Calculated properties

At the r2SCAN+rVV10//rev-vdW-DF2 level, the reaction RhHCl2* + H* → RhCl2* + H2* on Rh(111) (remark: this method puts whole depositions too far uphill; the slab's lower magnetic state isn't used) shows a reaction energy E$_{rxn}$, non-interacting separate adsorbates of 0.44 eV.
According to rev-vdW-DF2, the surface reaction CH$_{3}$I_ads → CH$_{3}$_ads + I_ads on NiAl(110), Al/Ni termination (remark: not checked against measurements) has a reaction energy E$_{rxn}$, non-interacting separate adsorbates of -1.00 eV.
According to RPBE//rev-vdW-DF2, MoCl$_{5}$_ads + H_ads → MoCl$_{4}$_ads + HCl_ads on the Si termination of hexagonal MoSi$_{2}$(10$\bar{1}$1) (remark: this method puts whole depositions too far uphill; the surface itself rearranges) has a reaction energy E$_{rxn}$, non-interacting separate adsorbates of 0.49 eV.
At the r2SCAN+rVV10 level, the reaction MoCl5 → MoCl5* (between the inhibitors) at a full inhibitor layer of butanal (bound by butanal → C4H7O* + ½ H2; 3.8 per nm²) on clean ruthenium (0001) surface (cell footprint 1.57 nm²) (remark: not checked against measurements) shows an energy of the adsorbed products relative to the separated reactants of -2.28 eV.
At the rev-vdW-DF2//r2SCAN+rVV10 level, the reaction CH3* + H* → CH4(g) (recombinative desorption) at neighbouring atoms of two dimers in one row (Si-CH3 and Si-H) on otherwise clean Si(001)-2×1 (2.36 nm² cell) (remark: not checked against measurements) shows a reaction energy with products at infinite separation of 1.35 eV, a ΔE$_{r}$ to the adsorbed product state, prior to desorption of 1.18 eV and an E$_{des}$ of the gaseous product of 0.16 eV.
At the r2SCAN+rVV10 level, the reaction Hf(OtBu)4 → Hf(OtBu)3* + OtBu* (Hf(OtBu)4 = tetrakis(tert-butoxo)hafnium) on amorphous Ta2O5 with 4.7 OH per nm² (1.27 nm² cell) (remark: not checked against measurements; one patch of a glass that a learned potential made; the slab has a lower form) shows an energy of the adsorbed products relative to the separated reactants of -2.15 eV.
At the rev-vdW-DF2 level, SiF$_{2}$(CH$_{3}$)$_{2}$* → SiF$_{2}$CH$_{3}$* + CH$_{3}$* on Mo(110) (remark: not checked against measurements) shows a reaction energy E$_{rxn}$, non-interacting separate adsorbates of -1.03 eV.
According to RPBE//rev-vdW-DF2, the reaction PF* → F* + P* on Si-terminated PtSi(011) (axes b < a < c) (remark: not checked against measurements) has a reaction energy E$_{rxn}$, non-interacting separate adsorbates of -1.29 eV.